{"compound": "cubic Ni3Si", "space_group": "Pm-3m", "system": "off-stoichiometric, +0.2 at.% Si", "method": "r2SCAN + dilute-defect thermodynamics", "remark": "this method missed its lab check on diffusion in compounds; uses lower magnetic states in which it wasn't relaxed", "Arrhenius activation energy of diffusion by Si interstitials at 300 °C, including defect formation and migration [eV]": 3.74}
{"compound": "orthorhombic IrSi", "space_group": "Pnma", "system": "off-stoichiometric, +0.2 at.% Si", "method": "RPBE + dilute-defect thermodynamics", "remark": "the same calculation in r2SCAN missed its lab check on diffusion in compounds; the perfect crystal would probably distort at 0 K; the crystal distorts easily, so it may depend on the cell; may not be converged with the cell's size", "effective activation energy of Si interstitial diffusion along the c axis at 300 °C (formation + migration) [eV]": 1.85}